Calculated properties

## YSb3Te6 (space group P21/m)
r²SCAN+rVV10 results
net magnetic moment μ: 0.0 μ_B/atom

## Mo1 Ta1 Ti4 (space group C2/m)
r²SCAN results
remark: the magnetic order is undecided
net magnetic moment μ: 0.0 μ_B/atom

## B1 Ni1 V1 (space group Cmcm)
r²SCAN results
net magnetic moment μ: 0.0 μ_B/atom

## Rh5 Ru4 (space group R-3m)
r²SCAN results
net magnetic moment μ: 0.0 μ_B/atom